Simulation summary

Ti$_{4}$Zr$_{2}$CoRh$_{5}$ in I4/mmm; r²SCAN; net moment: 0.1 μB per atom